Ru₄Ta₃Ge (#47) | r²SCAN | DOS at E_F with SOC: 0.67 per eV per atom